DFT results

With PBEsol, we obtain for the (10-10) surface of Ni3Au2CuSn6 [P-3m1] (3.5 Å film) a work function of 4.43 eV.

Calculations on the (101̄0) facet of AlCu₂ [P3̄m1, trigonal] (7.1-Å-thick slab) with HSE06 (remark: doubtful: the cells may differ in a second way, such as a distortion that only some of them made, so their differences needn't come from the stated change) yield a work function of 4.40 eV.

With r2SCAN, we obtain for the (010) facet of Au₂RhSr₈ [C2/m, monoclinic] (9.6-Å-thick slab) a work function of 2.43 eV.

With r²SCAN+SOC, we obtain for the (110) facet of AlRhIrMg [F4̄3m, cubic] (4.3-Å-thick slab) a density of states within about 0.2 eV of the Fermi level of 0.892 states/eV per atom.

Calculations on a neutral vacancy on the O sublattice (V_O) (next to 1 Cd, 1 Mg and 2 Sn) in Sn₂CdMg₃O₈ [Imm2, orthorhombic] (relative to the pure elements, supercell of 28 atoms) with PBEsol+D3 (remark: doubtful: it includes the strain energy of another functional's geometry) yield a formation energy of 3.91 eV.

With r2SCAN, we obtain for a Ta-for-W substitution (Ta_W) in K₃HWOS₄ [Pmn2₁, orthorhombic] (1/4 substitution) a lattice constant a of 9.629 Å, a lattice constant b of 6.424 Å, a lattice constant c of 8.138 Å, a mean distance from the doped site to its nearest neighbour of 1.782 Å and a change in volume per atom of 0.326 %.

With optB88-vdW, we obtain for Ta substituting for Hf in HfRu3C [Pm-3m] (1 in 8) a density of states within about 0.4 eV of the Fermi level of 0.339 states/eV per atom.

With PBEsol, we obtain for a Ta-for-Mo substitution (Ta_Mo) in MoYN₃ [C2/c, monoclinic] (1/8 substitution) a theoretical widest gap near the Fermi level of 2.011 eV and a theoretical gap between filled and empty levels of 0.000 eV.

With LDA, we obtain for an I-for-Se substitution (I_Se) in CdAg₂SiS₃Se [Cm, monoclinic] (1/4 substitution) (remark: doubtful: it includes the strain energy of another functional's geometry) a substitution energy of 0.93 eV.

With rMS-RPBEl, we obtain for substitutional Li (Li_C) in 3R graphite (C) (1/50 substitution) a net spin moment of the cell of 3 μB and a largest spin moment on one atom of 0.447 μB.

Calculations on the (110) facet of AgRh₂Si [P4/mmm, tetragonal] (6.1-Å-thick slab) with r²SCAN+SOC yield a density of states within about 0.2 eV of the Fermi level of 0.691 states/eV per atom.

With HSE06, we obtain for the (112̄0) facet of Ga₂In₂STe₃ [R3m, rhombohedral] (4.1-Å-thick slab) an electron affinity of 4.38 eV.

Calculations on the (112̄0) facet of Al₃InN₄ [R3m, rhombohedral] (8.0-Å-thick slab) with PBEsol yield an ionization energy of 5.26 eV.

With SevenNet-l3i5+D3(BJ) (machine-learned potential), we obtain for PbZr3O7 [P21/m] a volume of 15.1 Å³ per atom.

Calculations on In₂Ca₂LiNaF₁₂ [P3, trigonal] with evGW@r²SCAN yield a theoretical band gap of 9.30 eV.

With PBEsol, we obtain for the (010) facet of SnCdPb₃Te₅ [Cm, monoclinic] (6.7-Å-thick slab) a theoretical band gap of 0.29 eV.

With HSE06, we obtain for a neutral Pd-on-Au antisite in PdAu [Pmma] (32-atom cell, Au-rich) (remark: doubtful: it includes the strain energy of another functional's geometry) a formation energy of 0.58 eV.

With HSEsol, we obtain for Al₃V₂ [P4₁32, cubic] a theoretical band gap of 0.00 eV.

With HSE06, we obtain for a neutral Ti-on-Hf antisite (site 1 of 4) in Hf7TiC8 [C2/m] (32-atom cell) a density of states within about 0.4 eV of the Fermi level of 0.101 states/eV per atom.

With PBEsol, we obtain for AgHg2I5 [P1] a lattice constant a of 7.111 Å, a lattice constant b of 7.227 Å and a lattice constant c of 7.808 Å.

Calculations on ZrHfCN [P3m1, trigonal] with HSE03 yield a density of states within about 0.4 eV of the Fermi level of 0.198 states/eV per atom.

Calculations on AgSbSe₃ [C2/m, monoclinic] with PET-OMat-S (machine-learned potential) yield a bulk modulus of 30 GPa.

With vdW-DF-cx, we obtain for neutral O at an interstitial site (Oᵢ) in Ga₅RuSc [P4/mmm, tetragonal] (periodic cell with 28 atoms) a density of states within about 0.4 eV of the Fermi level of 0.360 states/eV per atom.

With r2SCAN, we obtain for the (112̄0) facet of NiCo₂Fe₃ [P3m1, trigonal] (7.3-Å-thick slab) (remark: not the ground state) a surface energy of 2.36 J/m².

With PET-OMAD-S (machine-learned potential), we obtain for a Hf-for-Nb substitution (Hf_Nb) (next to 12 Al) in Al₁₀Nb₃Ti₃ [Cmmm, orthorhombic] (1/6 substitution) a substitution energy of -0.19 eV.

With HSE06, we obtain for an I-for-Te substitution (I_Te) (next to 2 Cd, 1 Hg and 1 Zn) in ZnHgCd₂Te₄ [Pmm2, orthorhombic] (1/16 substitution) a theoretical widest gap near the Fermi level of 1.046 eV and a theoretical gap between filled and empty levels of 0.000 eV.

With PBEsol, we obtain for an Al-for-Sn substitution (Al_Sn) in Sn₂Au [C2/c, monoclinic] (1/16 substitution) a density of states within about 0.4 eV of the Fermi level of 0.422 states/eV per atom.

With r2SCAN, we obtain for the (100) surface of AuCu [I41/amd] (11.3 Å film) (remark: doubtful) a density of states within about 0.2 eV of the Fermi level of 0.327 states/eV per atom.

With HSE06+D3(BJ), we obtain for a Sb-for-Se substitution (Sb_Se) (site 8 of 10) in MoNb₂Ta₂Se₁₀ [Cm, monoclinic] (1/30 substitution) (remark: doubtful: the cells may differ in a second way, such as a distortion that only some of them made, so their differences needn't come from the stated change) a density of states within about 0.4 eV of the Fermi level of 0.350 states/eV per atom.

With r2SCAN, we obtain for the (112̄0) facet of GaPt₂Mg₄Ge [P6̄m2, hexagonal] (6.5-Å-thick slab) a surface energy of 1.14 J/m².

With r²SCAN+rVV10, we obtain for HgCa₂O₃ [Immm, orthorhombic] a volume of 13.8 Å³ per atom.

Calculations on La2PdPtSi2 [Pc] with MACE-MPA-0 (machine-learned potential) yield a shear modulus (Hill average) of 26.49 GPa, a Young's modulus (Hill average) of 71.66 GPa, a highest zone-centre vibration of the computed cell of 281.4 cm⁻¹, an energy of mixing from LaPdSi and LaPtSi in the I41md structure of -1.136 meV/atom, a Poisson's ratio (Hill average) of 0.353 and a longitudinal speed of sound in a polycrystal of 3.870 km/s.